Simulation summary

| crystal | system | theory | remark | result |
|---|---|---|---|---|
| hydroxylated monoclinic HfO2(001), with 7.6 bridging OH per nm², then modified (OH replaced by Br: 0.9 per nm²) | recoil ejection of HfBr from the surface, kick along the outward normal to the group HfBr as a whole, which has 6 Hf-O bonds to the surface and whose Hf lies 2.44 Å below the highest atom, 1.06 nm² cell at 0 K, one trajectory after a recoil of 17.0 eV, the departing fragment being the kicked atoms with any ligands that hung on them, less any that have broken away | r2SCAN molecular dynamics | may be off, as the trajectory didn't conserve energy well | kinetic energy of the departing fragment along the normal (at 14.8 fs) 15.09 eV; kinetic energy of the departing fragment along the normal (at 31.3 fs) 12.53 eV; kinetic energy of the departing fragment along the normal (at 47.8 fs) 10.46 eV; kinetic energy of the departing fragment along the normal (at 65.8 fs) 8.39 eV; kinetic energy of the departing fragment along the normal (at 88.3 fs) 5.81 eV; kinetic energy of the departing fragment along the normal (at 115.3 fs) 3.41 eV |
| fluorinated monoclinic ZrO2(001), with 7.5 bridging F per nm² | recoil ejection of Zr from the surface, kick along the outward normal to the Zr atom, which has 4 Zr-O and 2 Zr-F bonds to the surface and lies 1.14 Å below the highest atom, 1.07 nm² cell at 0 K, one trajectory after a recoil of 13.94 eV, the departing fragment being the kicked atoms with any ligands that hung on them, less any that have broken away | r2SCAN molecular dynamics | - | kinetic energy of the departing fragment along the normal (at 9.81 fs) 11.80 eV; kinetic energy of the departing fragment along the normal (at 21.28 fs) 8.82 eV; kinetic energy of the departing fragment along the normal (at 34.53 fs) 6.30 eV; kinetic energy of the departing fragment along the normal (at 47.63 fs) 4.45 eV; kinetic energy of the departing fragment along the normal (at 68.25 fs) 1.98 eV; kinetic energy of the departing fragment along the normal (at 98.56 fs) 0.68 eV |
| Si0.5Ge0.5(100)-(2×1) with one H on each dimer atom, then H replaced by F at 4.9 per nm² | recoil ejection of F from the surface, kick along the outward normal to the F atom, which has 1 F-Si bond to the surface and is outermost, 1.22 nm² cell at 0 K, one trajectory after a recoil of 5.167 eV, the departing fragment being the kicked atoms with any ligands that hung on them, less any that have broken away | r2SCAN molecular dynamics | may be off, as the trajectory didn't conserve energy well | kinetic energy of the departing fragment along the normal (at 7.72 fs) 3.97 eV; kinetic energy of the departing fragment along the normal (at 16.59 fs) 2.02 eV; kinetic energy of the departing fragment along the normal (at 48.09 fs) 0.31 eV; kinetic energy of the departing fragment along the normal (at 67.59 fs) 0.16 eV; kinetic energy of the departing fragment along the normal (at 193.59 fs) 0.00 eV |
| HCl-modified H-Si(110) (originally one H on each top Si, 3.2 HCl/nm² added) | recoil ejection of Cl from the surface, kick along the outward normal to the Cl atom, which has 1 Cl-Si bond to the surface and is outermost, 1.25 nm² cell at 0 K, one trajectory after a recoil of 5.304 eV, the departing fragment being the kicked atoms with any ligands that hung on them, less any that have broken away | r2SCAN molecular dynamics | - | kinetic energy of the departing fragment along the normal (at 9.88 fs) 4.55 eV; kinetic energy of the departing fragment along the normal (at 21.43 fs) 3.22 eV; kinetic energy of the departing fragment along the normal (at 34.54 fs) 2.00 eV; kinetic energy of the departing fragment along the normal (at 52.14 fs) 0.89 eV; kinetic energy of the departing fragment along the normal (at 159.94 fs) 0.03 eV; kinetic energy of the departing fragment along the normal (at 222.37 fs) 0.48 eV |
| O-modified Al(110) (2.2 O nm⁻² added to the bare surface) | recoil ejection of AlO from the surface, kick along the outward normal to the group AlO as a whole with ligands that it shared with its neighbours, which has 6 Al-Al, 1 Al-O and 2 O-Al bonds to the surface and whose Al lies 1.29 Å below the highest atom, 0.90 nm² cell at 0 K, one trajectory after a recoil of 8.59 eV, the departing fragment being the kicked atoms with any ligands that hung on them, less any that have broken away | r2SCAN molecular dynamics | - | kinetic energy of the departing fragment along the normal (at 8.66 fs) 7.35 eV; kinetic energy of the departing fragment along the normal (at 17.92 fs) 5.52 eV; kinetic energy of the departing fragment along the normal (at 29.14 fs) 4.67 eV; kinetic energy of the departing fragment along the normal (at 40.02 fs) 3.86 eV; kinetic energy of the departing fragment along the normal (at 53.2 fs) 2.56 eV; kinetic energy of the departing fragment along the normal (at 69.17 fs) 1.48 eV |
| α-Al2O3(0001) (initially bare) modified by replacing O with 2 Cl, 5.1 nm⁻² | recoil ejection of AlCl2 from the surface, kick along the outward normal to the group AlCl2 as a whole, which has 2 Al-Cl bonds to the surface and whose Al lies 1.59 Å below the highest atom, 1.37 nm² cell at 0 K, one trajectory after a recoil of 4.294 eV, the departing fragment being the kicked atoms with any ligands that hung on them, less any that have broken away | r2SCAN molecular dynamics | may be off, as the trajectory didn't conserve energy well | kinetic energy of the departing fragment along the normal (at 20.04 fs) 3.36 eV; kinetic energy of the departing fragment along the normal (at 41.04 fs) 1.95 eV; kinetic energy of the departing fragment along the normal (at 74.04 fs) 0.48 eV |